DFT results

PdPtGe (P1), Bi substituting for Ge (site 1 of 3), 1 in 9 / r2SCAN / substitution energy E_sub 1.3 eV
orthorhombic Co3NiSi8 (Cmmm, orthorhombic), Co-site Au (AuCo) (site 2 of 2), site fraction 1/6 / vdW-DF (remark: doubtful: it includes the strain energy of another functional's geometry) / substitution energy E_sub 2.5 eV
beta-Si3N4, Si-site B (BSi), site fraction 1/12 / SevenNet-0 (machine-learned potential) / substitution energy E_sub 2.3 eV
tetragonal ThNi2Ge2 (I4/mmm, tetragonal), Ge-site Ga (GaGe), +0.75% biaxial strain in the (001) plane (indexed on the ordered cell), 1 in 10 / PET-OMat-S (machine-learned potential) / substitution energy E_sub 0.4 eV